interstitial H in amorphous In-Ga-Zn oxide (In:Ga:Zn = 3:1:2), 168-atom sample no. 7, Fermi level at the conduction band minimum, against ½H2; DFT-r2SCAN (remark: a learned potential made the glass; not checked against measurements; the trap may ionise in a larger cell; includes a lasting rearrangement of the glass); formation energy of a hydroxyl with two nearby trapped electrons at the most stable site in charge state -1 0.22 eV
an O vacancy in amorphous InGaZnO4 of low density (5.53 g/cm³), 168-atom sample no. 7, Fermi level at the conduction band minimum, against ½O2; HISS (remark: a learned potential made the glass; not checked against measurements); minimum formation energy among the sites for charge +2 3.41 eV